First-principles data

## Ba2ZnNpO6 in Fm-3m, #225
r2SCAN meta-GGA results
volume: 14.6 Å^3/atom

## MgZn5Ga8 in I-4, #82
r2SCAN meta-GGA results
volume: 17.5 Å^3/atom